{"compound": "Mo₃Cr", "space_group": "Pm3̄n, No. 223", "system": "Mo_Cr⁰ defect, 32-site supercell", "method": "DFT-HSE06", "density of states within about 0.4 eV of the Fermi level [states/eV per atom]": 0.450}
{"compound": "Cr5B6", "space_group": "Cmmm", "system": "Ni substituting for Cr (site 2 of 3), 1 in 20", "method": "DFT-HSE06", "density of states within about 0.4 eV of the Fermi level [states/eV per atom]": 0.372}
{"compound": "Sc₂Al₃Si₂", "space_group": "C2/m, No. 12", "method": "r²SCAN+SOC", "density of states within about 0.4 eV of the Fermi level [states/eV per atom]": 0.292}
{"compound": "Zr₂InAl", "space_group": "I4̄m2, No. 119", "system": "Cd_In defect, Cd doping level: 11.1%", "method": "DFT (LDA)", "density of states within about 0.4 eV of the Fermi level [states/eV per atom]": 0.679}
{"compound": "BaAuCu", "space_group": "P6̄m2, No. 187", "system": "Au_Cu⁰ defect, 24-site supercell", "method": "DFT-HSE06", "remark": "doubtful", "density of states within about 0.4 eV of the Fermi level [states/eV per atom]": 0.328}
{"compound": "InAl₅N₃P₃", "space_group": "P3m1, No. 156", "system": "O_N defect (site 1 of 3), 1/12 substitution", "method": "DFT-PBEsol", "density of states within about 0.4 eV of the Fermi level [states/eV per atom]": 0.143}
{"compound": "Ba3ZrRu2O9", "space_group": "P63/mmc", "system": "Mo substituting for Ru, 1 in 4", "method": "DFT-r2SCAN", "remark": "doubtful: the cells may be in different spin or electronic states, so their differences needn't come from the stated change", "density of states within about 0.4 eV of the Fermi level [states/eV per atom]": 0.279}
{"compound": "Sr₄Sn₃Si", "space_group": "Pmm2, No. 25", "method": "DFT (LDA)", "density of states within about 0.4 eV of the Fermi level [states/eV per atom]": 0.438}
{"compound": "Co₄Ag₅Cu₃", "space_group": "P3m1, No. 156", "system": "Au_Ag defect (site 5 of 5), Au doping level: 20%", "method": "DFT-r2SCAN", "density of states within about 0.4 eV of the Fermi level [states/eV per atom]": 0.559, "spin polarisation near the Fermi level [%]": -51.92, "net spin moment of the cell [μB]": 7.859, "largest spin moment on one atom [μB]": 2.092}
{"compound": "HfPdNiAl", "space_group": "P-3m1", "system": "neutral Pd-on-Hf antisite, 32-atom cell", "method": "r²SCAN+SOC", "density of states within about 0.4 eV of the Fermi level [states/eV per atom]": 0.511}
{"compound": "MgV2O4", "space_group": "Imma", "system": "Al substituting for Mg, 1 in 4", "method": "optB88-vdW", "density of states within about 0.4 eV of the Fermi level [states/eV per atom]": 0.388, "spin polarisation near the Fermi level [%]": 92.93, "net spin moment of the cell [μB]": 16.99, "largest spin moment on one atom [μB]": 2.071}
{"compound": "Sn₃GeSi₂", "space_group": "Cm, No. 8", "method": "AM05", "density of states within about 0.4 eV of the Fermi level [states/eV per atom]": 0.086}